| formula | space group | system | theory | remark | result |
|---|---|---|---|---|---|
| bare Ir(111) slab | - | Cl atom (in BCl2; bonded to B) of the adsorbed product of the step BCl3 → BCl2* + Cl*, coverage 0.98 × 10¹⁴ cm⁻² | RPBE ΔSCF on r²SCAN+rVV10 geometries | its lab check passed, but had no case like this; the product may have lower forms | Fermi-referenced Cl 2p3/2 XPS binding energy calibrated to a single measured peak 198.41 eV |
| bare W(110) slab | - | N atom (in H7NSi3; bonded to 3 Si, and to W of the surface) of reacted trisilylamine (split into H8NSi3 (on W) and H (on W)), coverage 0.88 × 10¹⁴ cm⁻² | RPBE ΔSCF on r²SCAN+rVV10 geometries | its lab check passed, but had no case like this; other products may be lower | Fermi-referenced N 1s XPS binding energy calibrated to a single measured peak 397.40 eV |
| Al3Ir intermetallic | P63/mmc, #194 | (0001)-oriented single crystal, current in the (0001) plane at 90° to [11-20], completely diffuse boundary scattering at the surfaces | r²SCAN + a Boltzmann size-effect model | not checked against measurements; its bulk resistivity comes from a calculation that missed its lab check; the lattice has imaginary phonons at 295 K in one or more functionals | resistivity of a 5 nm wide square wire at 295 K 114 uOhm cm; resistivity of a 10 nm wide square wire at 295 K 70.0 uOhm cm; resistivity of a 20 nm wide square wire at 295 K 46.7 uOhm cm |
| amorphous HfO2 with 6.7 OH per nm² | - | Hf atom (bonded to 4 I, and to 2 O of the surface) of intact adsorbed HfI4, coverage 0.84 per nm² | PBEsol ΔSCF on r²SCAN+rVV10 geometries | its lab check passed, but had no case like this; one small patch, and a learned potential made the glass; its calibration, in a metal, may not carry over; less sure for a transition metal in a compound | Hf 4f7/2 XPS peak position on a binding-energy scale zeroed at the adsorbate-free surface's vacuum level and calibrated with one measured line 20.98 eV |
| orthorhombic OsB2 | Pmmn | r2SCAN structure, axes a < c < b | r²SCAN | - | product of bulk resistivity and electron mean free path for current along a, with constant mean free path 18.4 ×10⁻¹⁶ Ω m²; ρ₀λ product along b (constant mean free path approximation) 12.5 ×10⁻¹⁶ Ω m²; product of bulk resistivity and electron mean free path for current along c, with constant mean free path 16.7 ×10⁻¹⁶ Ω m²; ρλ product (constant mean free path, from the direction-averaged conductivity) 15.4 ×10⁻¹⁶ Ω m² |
| the 180° domain wall on (10-10) in R3c LiTaO3 | - | the X wall, at -1% biaxial strain across the polar axis | LDA on r²SCAN+rVV10 geometries | not checked against measurements; the cell's two walls differ | domain wall formation energy (DWE) 83.6 mJ/m²; Peierls barrier of the domain wall per unit area 19.7 mJ/m² |
| the reaction SiI2N(C(CH3)(NCH3))(CH3)* → SiIN(C(CH3)(NCH3))(CH3)* + I* on Sc/Si-terminated ScSi(010) (axes c < a < b) | - | - | rev-vdW-DF2 | not checked against measurements; the program warned about an electronic state | reaction energy with each species adsorbed separately -1.87 eV |
| 4-layer MoS2 with AbA CaC AbA BaB stacking | - | anion positions in capital letters, lowest atomic plane first | DFT-LDA | not checked against measurements | vertical distance between the adjacent surface atomic planes of layers 1 and 2, counted from the bottom 2.895 angstrom; vertical distance between the adjacent surface atomic planes of layers 2 and 3, counted from the bottom 2.897 angstrom; vertical distance between the adjacent surface atomic planes of layers 3 and 4, counted from the bottom 2.926 angstrom |
| Σ13 (320)/[001] symmetric tilt CSL boundary in an fcc Au bicrystal | - | - | GGA-PBEsol | the same calculation in r2SCAN missed its lab check | grain-boundary energy, γ_GB 0.491 J m⁻² |
| reaction Co(Cp)* + H* → Co* + CpH* on Al/Co-terminated CoAl(110) | - | - | rev-vdW-DF2 | this method puts whole depositions too far uphill; the program warned about an electronic state | reaction energy with each species adsorbed separately 0.80 eV |
| unsupported 6-cation-layer Hf0.5Zr0.5O2 (100) slab cleaved from the monoclinic P21/c phase | - | alternating Hf/Zr planes, optimized in-plane lattice constants, areas from the as-cut cell, no adsorbates | HSE06 on r²SCAN+rVV10 geometries | not checked against measurements; the k-mesh can miss a band edge | χ (bulk CBM, two-surface average) 3.23 eV |
| amorphous indium zinc oxide with an atomic In:Zn ratio of 1:3 | - | Zn atom (neighbours O at 1.93, 1.93, 2.00 and 2.00 Å; nearest metal Zn at 2.82 Å; 2.71 Å from the defect) at an O vacancy holding two H (charge +1; as two H on metals; the missing O was bonded to 4 Zn; nearest metals Zn at 1.7 Å, Zn at 2.0 Å, Zn at 2.5 Å, Zn at 3.2 Å and Zn at 3.5 Å) | HSE06 on r²SCAN geometries | a learned potential made the glass; the structure isn't a minimum in HSE06; the isotropic part lacks core polarization; this form is never the stable one in HSE06 | Fermi contact term a_iso for ⁶⁷Zn -9.8 MHz; principal ⁶⁷Zn hyperfine coupling constant of smallest magnitude -9.4 MHz; principal ⁶⁷Zn hyperfine coupling constant of intermediate magnitude -9.5 MHz; largest-magnitude principal component of the zinc-67 hyperfine interaction -10.6 MHz |
| a-InGaZnO4 (low density, 5.24 g/cc) | - | Ga atom (neighbours O at 1.82, 1.85 and 1.93 Å; H at 1.55 Å; nearest metal In at 3.00 Å; 1.55 Å from the defect) at an O vacancy holding two H (charge 0; as two H on metals; the missing O was bonded to 2 Ga and 1 Zn; nearest metals Ga at 1.9 Å, Zn at 2.1 Å, Ga at 2.2 Å, In at 3.4 Å and Ga at 3.7 Å) | LAK on r²SCAN geometries | such values missed their lab check; a learned potential made the glass | nuclear quadrupole coupling constant C_Q of ⁷¹Ga 26.5 MHz; asymmetry parameter of the nuclear quadrupole interaction 0.75 |
| gas-phase dissociative ionization e⁻ + MeCpH → C6H7⁺ (SMILES [CH2]C1=CC=CC1) + H + 2 e⁻ | - | parent molecule: 1-methylcyclopentadiene | r²SCAN-D4//ωB97X-D3(BJ) | - | minimum energy thermochemically required for the reaction at 0 K 10.22 eV |
| bare Cu(111) | - | reaction C2H5O* + H2O → EtOH + OH* at a full inhibitor layer of ethanol (bound by EtOH → C2H5O* + ½ H2; 4.7 per nm²), 1.48 nm² cell, gas at 10 Pa | transition-state theory on rev-vdW-DF2//r²SCAN+rVV10 | r2SCAN+rVV10 missed its lab check on layers' densities and losses | log10 of the back-reaction rate constant in s⁻¹ at 250 °C 11.4; k_B T² d ln k_des/dT for the gaseous product at 250 °C 0.62 eV; log10(k_des/s⁻¹) of the gaseous product at 250 °C 11.1; log10 of the reaction probability per impingement at T = 250 °C -2.7 |
| vanadium silicide VSi2 | P6222, #180 | randomly located silicon vacancy defects (V_Si), concentration 18% on the silicon sublattice, 12.2 per 100 sites overall | LDA on PBEsol geometries | the lattice partly rebuilt itself on relaxing; a cell changed shape, which a film might not allow | density of states at the Fermi level 0.62 states/(eV atom) |